Simulation summary

We ran r²SCAN-D4//ωB97X-D3(BJ) on the gas-phase dissociative ionization e⁻ + VOCl2 → VCl2⁺ + O + 2 e⁻ (remark: not checked against measurements) and found that its thermochemical threshold at 0 K is 15.10 eV.